First-principles data

| crystal | space group | theory | remark | calculated electronic band gap [eV] |
|---|---|---|---|---|
| TlDy2CuS4 | Cmcm | HSE06 hybrid DFT | 4f levels left out | 1.70 |
| La3PSe6 | Cmc21 | r²SCAN+rVV10 | - | 1.71 |
| Ba2LaFe3O9 | P-3m1 | HSE06 hybrid DFT | - | 0.60 |
| GeSbSe | C2/m | HSE06 hybrid DFT | - | 0.54 |
| SrCuP2O7 | P21/c | HSE06 hybrid DFT | - | 4.36 |
| K2Na2Eu4Nb2O13 | C2/c | HSE06 hybrid DFT | - | 3.25 |
| AcBeGeH | P3m1 | HSE06 hybrid DFT | - | 0.97 |
| Rb2LiAs | Cmcm | HSE06 hybrid DFT | - | 1.29 |
| Ba6PdPtAu2 | R3 | r2SCAN meta-GGA | - | 0.00 |
| Au2SnS3 | Cmc2_1 | HSE06 hybrid DFT | - | 1.99 |
| LiCuSnO4 | C2/m | HSE06 hybrid DFT | - | 2.36 |
| TlBa4Bi3O12 | C2/m | HSE06 hybrid DFT | - | 0.00 |